* vacancy-ordered double perovskite ZrRb$_2$Cl$_6$: PBE density 2.751 g/cm³, mean distance to the nearest neighbour 2.753 Å, lattice constant a 10.47 Å, mean distance from the Rb site to its 12 nearest neighbours 3.703 Å; vs experiment: density = 2.94 g/cm³ (298 K), a = 10.2 Å (K2PtCl6 type (J1_1))
* MgHg4Se5 [I-4m2]: PBEsol elastic constant C44 21.26 GPa, Poisson's ratio (Hill average) 0.371, longitudinal speed of sound in a polycrystal 3.115 km/s, transverse speed of sound in a polycrystal 1.409 km/s, elastic Debye temperature 155.0 K
* NbReS3Te [P3m1]: r2SCAN calculated band gap 0.00 eV
* Mo2NbN3 [P-6], -1.5% uniaxial strain along [0001]: MACE-MPA-0 (machine-learned potential) energy relative to the unstrained cell 2.024 meV/atom, uniaxial stress, positive in tension -3.847 GPa
* Ba2ZrTiO6 [Fm-3m], started as Fm-3m: PBEsol formation energy -3.29 eV per atom
* B1 AgF, (110) in-plane biaxial strain of +0.5%: PBE mean Fermi velocity 2.117 10⁵ m/s
* SrMn2Sb2 [P-3m1]: r2SCAN (remark: not the ground state) density of states within about 0.2 eV of the Fermi level 0.567 states/eV per atom, spin polarisation near the Fermi level -21.45 %, largest spin moment on one atom 4.023 μB
* Ga$_6$N$_5$P [Cm], +4.5% strain applied along the [010] axis: PBEsol longest distance from P to its first shell of neighbours 2.269 Å, mean transverse strain -1.092 %
* Pd$_3$Co$_2$Si$_{10}$ [I4/mmm], cell parameters taken from Co$_2$Ni$_3$Si$_{10}$: PBEsol density of states within about 0.4 eV of the Fermi level 0.151 states/eV per atom
* LaKTe$_2$ [R$\bar{3}$m]: PBEsol static dielectric constant 13.0
* Al$_2$SeS, 2D sheet: PET-MAD-S 1.6 (machine-learned potential) mean in-plane Young's modulus of the sheet 80.30 N/m
* La2Co2O3Se2 [I4/mmm], spins ferromagnetic: LDA magnetic moment 0.55 μB per atom
* Al$_2$Ga$_4$P$_5$As [Cm], (001) in-plane biaxial strain of -1%: PBEsol calculated smallest direct gap 1.311 eV
* Pb$_2$SSe [P4/mmm]: PBEsol elastic Debye temperature 218.2 K
* Mn4Al11 [P-1], +1.2% biaxial strain in the (100) plane: PBE largest spin moment on one atom 0.842 μB, energy relative to the unstrained cell 3.331 meV/atom, mean in-plane stress, positive in tension 3.132 GPa
* CaMg2Bi2 [P-3m1]: HSE06@PBE calculated band gap 1.17 eV